Calculated properties

With LDA on r2SCAN+rVV10 geometries, we obtain for a free-standing (100) film of 6 cation layers cut from polar orthorhombic (Pca21) HfO2 (polar axis c, 1×2 cell, bare, doped with 1 Ta for Hf and 1 N for O per 51 Å² cell, dopants in the second cation layer) (remark: the same calculation in r2SCAN+rVV10 missed its lab check; the doped film is only metastable; the doped film is only metastable with the dopants in the middle) a segregation energy relative to the film centre, negative if favourable of -0.210 eV per Ta.
With HSE06 on r2SCAN geometries, we obtain for a Zn atom (bonded to 3 O; to 4 O without the defect; 2.45 Å from the defect) at an O vacancy with one H 2.6 Å away (charge -1; as H on metal; the missing O was bonded to 2 In and 2 Zn; the metals nearest to the vacant site are Zn at 1.6 Å, In at 1.9 Å, In at 2.1 Å, Zn at 2.5 Å and Zn at 3.5 Å) in amorphous In-Ga-Zn oxide (In:Ga:Zn = 2:1:1) (remark: such values missed their lab check; a learned potential made the glass; metals trap two of the electrons, and in HSE06 such forms are almost never as stable as charge +1) a C_Q (e²qQ/h) of ⁶⁷Zn of 55.0 MHz.
With a mean-field microkinetic model on rev-vdW-DF2 (worse than guessing on published processes), we obtain for thermal ALD of Ru on Ru(10-11) from Ru(cymene)(chd), then O3 (doses: 10 Pa for 2 s then 100 Pa for 10 s, with 5 s purges, chd: 1,3-cyclohexadiene, cymene: p-cymene) (remark: this model missed its lab check; the model has no sink for the precursor's carbon, so any that stays limits growth; saturation is unsure, as dense layers rebuild the surface; no growth of Ru, with solid RuO2 favoured; that may be false, as this functional puts deposition too far uphill) a net areal density of Ru atoms added per cycle at 100 °C of 0.00 atoms/nm² and a net areal density of Ru atoms added per cycle at 200 °C of 0.00 atoms/nm².
Calculations on P substituting for Si in ZrSiO4 (space group I41/amd, no. 141) (net spin 1 μB at charge -2 and 0 μB at charge -3, in a metastable form at charge -2) with DD-r2SCAN (remark: it has rearranged away from the named sites; one charge is never the lowest (negative U)) yield a (2-/3-) thermodynamic transition level above the valence band edge of 5.76 eV and a (2-/3-) thermodynamic transition level below the conduction band edge of 1.92 eV.
Calculations on Si–N bond cleavage in the silicon nitride cluster model Si(NH2)2(OH)-NH2 by HF with H3PO4 in aqueous solution (3 further explicit waters, etchant at 1 mol/L, its parts already together, an alternative to the lowest path found, associative path) with r2SCAN-D4/SMD//B3LYP-D4 (remark: this method missed its lab check; ωB97M-V's Si-N barriers are far below those from measured etch rates) yield a free energy of activation ΔG_act (25 °C, max. rise from reactants or any prior minimum) of 41.9 kJ/mol.
Calculations on Pt on Si's site in 3C-SiC (space group F-43m) (net spin 1 μB at charge +1 and 2 μB at charge 0) with HISS (remark: the spin is unsure; this method missed its lab check) yield a (1+/0) thermodynamic transition level above the valence band edge of 1.40 eV and a (1+/0) thermodynamic transition level below the conduction band edge of 1.35 eV.
With r2SCAN with HSE06 band edges, we obtain for Be substituting for Nb in B-Nb2O5 (space group C2/c, no. 15) (remark: a charge may not be stable; the host's gap is unsure; the carriers probably lie mostly on the host's atoms) a (3+/2+) thermodynamic transition level above the valence band edge of 1.05 eV, a (3+/2+) thermodynamic transition level below the conduction band edge of 3.01 eV, a (2+/1+) thermodynamic transition level above the valence band edge of 1.12 eV and a (2+/1+) thermodynamic transition level below the conduction band edge of 2.94 eV.
With DD-PBE0 on HSE06 geometries, we obtain for a Zr–Li defect pair (Zr_Ga–Li_Ga) in monoclinic Ga2O3 (charge +1, spin 1, on the Ga site with 4 O at a mean 1.84 Å and the Ga site with 6 O at a mean 2.00 Å, about C1 symmetry, nucleus: Zr with 6 O at 2.03 to 2.17 Å, part of the defect, 4.85 Å from the atom with the most spin) (remark: the isotropic part is numerically unsure by about 3 MHz; the isotropic part lacks core polarization) a ⁹¹Zr Fermi contact term A_iso of -0.04 MHz.
Calculations on Zn substituting for Hf near the a-HfO2/a-InGa3Zn2O8 interface (2.5 Å into the amorphous HfO2 from interface 2, at a site bonded to 6 O) with HSE06 hybrid DFT (remark: one site in one model; includes a wider rearrangement of the stack; involves a charge at which the stack's own anions bond to each other; this method missed its lab check) yield an effective Hubbard correlation energy U of the defect at charge +2 of 0.76 eV.
With HSE06-D3(BJ)//r2SCAN+rVV10 with a CCSD(T) cluster correction, we obtain for the reaction O-BCl2* + H2O2 → O-BCl(OOH)* + HCl (co-reactant's ligand exchange; following O-H* + BCl3 → O-BCl2* + HCl; the grafted B is bonded to one O of the surface) on α-cristobalite SiO2(101) with 4.9 single silanols per nm² (1.63 nm² cell) (remark: not checked against measurements) an E_ads before reaction (negative = bound) of -0.77 eV, a final-state energy with the by-product desorbed, referenced to the isolated reactants of -0.44 eV, a ΔE (separated reactants → adsorbed products, before desorption) of -0.87 eV and a desorption energy E_des of the gaseous product of 0.43 eV.
Calculations on the reaction In(CH3)2* → InCH3* + CH3(g) (desorption of a radical) at a surface As atom on otherwise clean InAs(110) surface (1.57 nm² cell) with RPBE//r2SCAN+rVV10 (remark: not checked against measurements; includes a rearrangement of the surface) yield an energy of desorption of 1.61 eV.
Calculations on Sb substituting for N in wurtzite AlN (charge -1, spin 1/2, about Cs symmetry, nucleus: Sb with 4 Al at 2.36 to 2.41 Å, part of the defect, 2.41 Å from the atom with the most spin) with PBEsol on HSE06 geometries (remark: the sign means little, as η is near 1) yield an electric quadrupole coupling eQV_zz/h of the antimony-121 nucleus of -62.3 MHz.
Calculations on an O atom (of a hydroxyl; neighbours Ga at 1.93 Å (which has 4 O), Zn at 2.13 Å (4 O), Zn at 2.19 Å (4 O); H at 0.993 Å; 0.99 Å from the defect) at interstitial H (charge +1; as a hydroxyl; nearest metals Zn at 2.4 Å, Ga at 2.5 Å, Zn at 2.6 Å, Ga at 2.6 Å and Zn at 2.8 Å) in amorphous gallium-zinc oxide (1:5 Ga:Zn) (1 eV broadening, energy scale calibrated to ZnO's measured peak) with LAK with a full core hole on r2SCAN geometries (remark: not checked against measurements; a learned potential made the glass) yield a σ_peak (O K-edge absorption, 1st of 2 peaks) of 1.54 Mb and a σ_peak (O K-edge, 2nd of 2 peaks) of 0.35 Mb.
Calculations on the band of the antisymmetric Sn-C stretch of CH3 bonded to Sn (2 modes per cell) at the reacting site before the step O-SnMe3* + H2O → O-SnMe2(OH)* + CH4 (earlier: SnMe4 binds at O-H and loses Me as CH4) on amorphous InGaZnO4 slab bearing 6.9 OH per square nanometer of surface (1.2 nm² cell) with r2SCAN+rVV10 (remark: such values missed their lab check in r2SCAN+rVV10; one small patch, and a learned potential made the glass) yield a position of the band's lowest-lying mode in the harmonic approximation of 525 1/cm, an ω_harm (highest mode of the band) of 543 1/cm, a harmonic frequency (E ⊥ surface) of 531 1/cm and a ν̃_harm for in-plane polarised light of 539 1/cm.
With r2SCAN on HSE06 geometries, we obtain for a Si–Al defect pair (Si_Hf–Al_Hf) in monoclinic HfO2 (space group P21/c, no. 14) (charge 0, spin 1/2, about C1 symmetry, nucleus: Al with 6 O at 1.86 to 2.01 Å, part of the defect, 4.95 Å from the atom with the most spin) (remark: a lower, rearranged state exists; the isotropic part lacks core polarization) an isotropic hyperfine parameter a for ²⁷Al of 0.23 MHz and an axial part b of the aluminum-27 hyperfine interaction (A∥ = A_iso + 2b) of 0.31 MHz.
Calculations on a layer of adsorbed C2H5 on aluminum-terminated NiAl (100) (1.0 nm² cell) with rev-vdW-DF2 (remark: not checked against measurements; a forced packing, past saturation) yield an average formation energy per adsorbed species at 10.0 per square nanometre, relative to CH4 and H2 in the gas phase of 1.42 eV and an average formation energy per adsorbed species at 12.1 per square nanometre, relative to CH4 and H2 in the gas phase of 2.33 eV.